First-principles data

Compound & Case & Functional & Remark & Result \\
\hline
a-InGaO (In:Ga = 2:1) & hydroxyl's O at interstitial H (charge +1) & r2SCAN ΔSCF & a learned potential made the glass; without the cell's charged background, about 0.2 eV higher per unit of positive charge; some sites include a lasting rearrangement of the glass & core-level O 1s binding-energy shift (relative to its element's mean in the defect-free film, mean over the 3 sites where it's bonded to 1 In and 1 Ga) 1.41 eV; core-level O 1s binding-energy shift (relative to its element's mean in the defect-free film, mean over the 7 sites where it's bonded to 1 In and 2 Ga) 1.68 eV \\
Si$_{2}$N$_{2}$O (amorphous) & reaction Si-O + CH3OH → Si-OCH3 + H-O of one molecule with one Si-O bond, TS, one typical site with d(Si–O) = 1.64 Å and ∠Si–O–Si = 128° before reaction, attacked Si bound to 1 O + 3 N, leaving O to 2 Si & r2SCAN+rVV10 & a learned potential made the glass; the attacked bond doesn't fully break & Bader charge of the attacked Si 3.09 e; Bader charge of the leaving O -1.53 e; Bader charge of the molecule's O -1.34 e; Bader charge of the transferred H 0.64 e \\
polar orthorhombic (Pca21) ZrO2 with Sc on 12.5% of the cation sites and compensating vacancies on 3.12% of the O sites & (001) film at -2% biaxial strain, one quasi-random Zr28Sc4O62 cell, lowest unconstrained path found for polarization reversal in 32 formula units & DFT (PBEsol) & not checked against measurements; the polar phase is strongly distorted; the path passes a structure below both polar states; its saddle is one of uniform reversal & switching barrier 6.9 meV per formula unit \\
hexagonal gallium mononitride & Va$_{Ga}$–As$_{N}$ complex, charge -3, atom: As with 3 Ga at 2.32 to 2.33 Å and 3 N at 2.88 to 2.92 Å, part of the defect & PBEsol ΔSCF on r2SCAN geometries & such values missed their lab check & core-level As 3d binding-energy shift (relative to As on Ga's site at charge +2) -6.29 eV \\
uncovered (111) face of platinum & surface Pt atom (bonded to 9 Pt, and to O of the adsorbate; level with the adsorbate-free surface's top heavy atom) beside intact adsorbed acetylacetone (enol), adsorbed at an areal density of 0.94/nm² & RPBE ΔSCF on r2SCAN+rVV10 geometries & its lab check passed, but had no case like this & core-level Pt 4f7/2 binding energy (from the Fermi level, calibrated to one measured line) 71.23 eV; core-level Pt 4f7/2 binding-energy shift (relative to the substrate's own line) 0.17 eV \\
uncovered (111) face of iridium & Cl atom (bonded to W, and to Ir of the surface; Cl-W 2.55 Å, Cl-surface Ir 2.40 Å; one of 2 alike) of intact adsorbed WCl5, adsorbed at an areal density of 0.98/nm² & RPBE ΔSCF on r2SCAN+rVV10 geometries & its lab check passed, but had no case like this & core-level Cl 2p3/2 binding energy (from the Fermi level, calibrated to one measured line) 198.24 eV \\
transfer of CH$_{3}$ from adsorbed Si(CH$_{3}$)$_{3}$(OC(CH$_{3}$)(CHC(CH$_{3}$)(O))) to the Co(0001) surface to leave adsorbed Si(CH$_{3}$)$_{2}$(OC(CH$_{3}$)(CHC(CH$_{3}$)(O))) & - & RPBE//rev-vdW-DF2 & DFT didn't follow the whole path & energy of the transition state relative to the gas-phase reactant 2.36 eV \\
amorphous In-Ga oxide (In:Ga = 1:5) & O atom (bonded to 1 In and 2 Ga; 3.98 Å from the defect) at an O vacancy holding one H (charge -1; as H on metal; the missing O was bonded to 1 In and 2 Ga; nearest metals Ga at 1.3 Å, Ga at 2.0 Å, In at 2.2 Å, Ga at 3.5 Å and Ga at 3.6 Å) & HSE06 on r2SCAN geometries & such values missed their lab check; a learned potential made the glass; metals trap two of the electrons, and in HSE06 such forms are almost never as stable as charge +1 & quadrupole coupling C_Q of ¹⁷O 5.35 MHz \\
BaTiO$_{3}$ perovskite with 2 Er on Ti sites and 1 oxygen vacancy per 8 f.u. & most stable of the configurations tested, unstressed, P1 space group & r2SCAN+rVV10 & not checked against measurements & mean bond length of Ba 2.877 Å; shortest bond of Ba 2.737 Å; effective coordination number of Ba 11.0; largest displacement of Ba from its ideal site 0.20 Å; mean bond length of Er 2.214 Å; shortest bond of Er 2.178 Å \\
uncovered (111) face of aluminum & C atom (bonded to H, 2 C and Hf; one of 5 alike) of intact adsorbed HfCp(NMe2)3, adsorbed at an areal density of 0.91/nm² & r2SCAN on r2SCAN+rVV10 geometries & the hole is probably overscreened in this small cell; a charge-transfer final state, so the main line may lie higher & Bader charge of C (with the core hole, counting its charge) -1.29 e; adsorbate's gain of Bader electrons with the core hole (which overstates the charge transfer) 0.74 \\
theta-aluminum(III) oxide & N$_{O}$, O site surrounded by 3 Al atoms averaging 1.79 Å away, m$_{tot}$(q = 0) = 1 μB, m$_{tot}$(q = -1) = 0 μB, q = -1 not in its ground-state configuration & DD-r2SCAN & - & mass-weighted displacement ΔQ between the charge states (0/-1) 1.35 amu^½ Å; largest displacement of an atom between the charge states (0/-1) 0.14 Å \\
diffusion of the Ni vacancy along the coincidence interface of Pnma NiSi(010) with Ta-terminated WC-type TaN(0001) & matched at 5:19 surface cells, rotated by 7.4°, TaN strained by 3.5% and -3% & RPBE & the same calculation in r2SCAN missed its lab check; an idealized interface & migration barrier (along [100]) 1.38 eV; migration barrier (along [00-1]) 1.38 eV; migration barrier in the easiest direction minus the bulk's -0.44 eV; migration barrier in the easiest direction minus the bulk's, plus the segregation energy -1.39 eV \\
amorphous In-Ga-Zn oxide (In:Ga:Zn = 3:2:1) & O atom (bonded to 2 In and 2 Zn; 3.60 Å from the defect) at interstitial H (charge -1; as a hydroxyl; nearest metals Ga at 2.5 Å, In at 2.6 Å, Zn at 2.6 Å, Zn at 3.0 Å and In at 3.1 Å) & HSE06 on r2SCAN geometries & such values missed their lab check; a learned potential made the glass; it may ionize in a larger cell; metals trap two of the electrons, and in HSE06 such forms are almost never as stable as charge +1; includes a lasting rearrangement of the glass & quadrupole coupling C_Q of ¹⁷O -2.82 MHz \\
a-InGaO (In:Ga = 1:2) & O atom (bonded to 3 Ga; 3.56 Å from the defect) at an O vacancy holding one H (charge -1; as H on metal; the missing O was bonded to 1 In and 2 Ga; nearest metals Ga at 1.8 Å, In at 2.1 Å, Ga at 2.4 Å, In at 3.0 Å and Ga at 3.6 Å) & DFT (r2SCAN) & such values missed their lab check; a learned potential made the glass; it may ionize in a larger cell; metals trap two of the electrons, and in HSE06 such forms are almost never as stable as charge +1 & quadrupole coupling C_Q of ¹⁷O 5.70 MHz; field-gradient asymmetry η 0.59 \\
monoclinic gallium sesquioxide & Fe$_{Ga}$, charge -1, spin 2, on the Ga site with 6 O at a mean 2.00 Å, about Cs symmetry, nucleus: Ga with 6 O at 1.89 to 2.11 Å, 3.04 Å from the atom with the most spin, mean of 2 alike & r2SCAN on HSE06 geometries & - & quadrupole coupling eQVzz/h of ⁶⁹Ga -7.19 MHz; net spin on the atom (in its Voronoi cell) -0.004 electrons \\
second transition state in the aqueous cleavage of the Si-H bond of Si(OH)3-H by F⁻ with NH4⁺ & 3 further explicit waters, etchant at 1 mol/L, its parts already together, associative path; at this point: Si-H breaks and H transfer & B3LYP-D4/C-PCM & - & Si-H distance (bond to the leaving group) 1.904 Å; magnitude of the imaginary frequency 633 cm-1 \\